{"compound": "cubic Y2O3", "system": "F substitutional on O (F_O), charge 0, spin 1/2, about C1 symmetry, nucleus: Y with 6 O at 2.24 to 2.37 Å, 3.67 Å from the atom with the most spin", "method": "PBEsol on HSE06 geometries", "remark": "hardly checked against measurements for such a metal; this charge is never the stable one; the orbital term is left out, and may be large; the isotropic part lacks core polarization", "isotropic hyperfine constant a of yttrium-89 [MHz]": -22.4, "⁸⁹Y uniaxial hyperfine constant (A∥ − a_iso)/2 [MHz]": -2.49}